Simulation summary

When Ag8Ga7AlTe8S8 (No. 1) is calculated with HSEsol, the calculated band gap with spin-orbit coupling is 1.58 eV, the density is 5.52 g/cm³ and the energy above competing phases is 40 meV/atom.
When Ca3BiAs (Pmmn) is calculated with r2SCAN+rVV10, the density is 4.44 g/cm³, the energy above competing phases is -5 meV/atom and the cohesive energy is 3.68 eV/atom.
When CoTeO4 (No. 14) is calculated with r2SCAN+U, the formation energy is -1.26 eV per atom.
We ran r2SCAN+D4 on Y2N (No. 164) (NM calculation) and found that its formation energy is -1.22 eV per atom.
We ran HSE on Sc3CrO6 (No. 148) and found that its calculated least direct gap is 4.79 eV.
We ran r²SCAN on ZnHfO3 (No. 161) and found that its volume is 11.5 Å³ per atom.
We ran HSE on Ba2InRuO6 (P-3m1) and found that its calculated least direct gap is 2.66 eV and its calculated band gap with spin-orbit coupling is 2.55 eV.
When La2O2(CO3) (Ama2) is calculated with HSE, the calculated least direct gap is 5.49 eV.